First-principles data

formula & space group & method & remark & magnetic moment [Bohr magnetons per atom] \\
\hline
HgZnTe2 & I-42d & HSE06 hybrid DFT & - & 0.00 \\
TlInSe2 & I4/mcm & HSE06+D3 & - & 0.00 \\
Pr22ThOs7Tl4 & Cmc21 & r2SCAN meta-GGA & 4f moments left out & 0.00 \\
Ba1 Ge1 Sn1 & Pnma & r2SCAN meta-GGA & - & 0.00 \\
Hf2CN & Fd-3m & r2SCAN meta-GGA & - & 0.00 \\
Mn1 O8 Sr3 V2 & P2$_{1}$ & r2SCAN+U & - & 0.00 \\
Sr7LaBi6Br2 & Fm-3m & r2SCAN+rVV10 & - & 0.00 \\
F4 Mg1 Na2 & Pbam & r2SCAN meta-GGA & - & 0.00 \\
Cu1 O2 V1 & C2/m & r2SCAN+U & the magnetic order is undecided & 0.00 \\
Al1 Li2 Tl1 & F-43m & r2SCAN meta-GGA & - & 0.00 \\
Al5 Si3 & Pmma & r2SCAN meta-GGA & - & 0.00 \\
HgPb2 & P-3m1 & r2SCAN meta-GGA & - & 0.00 \\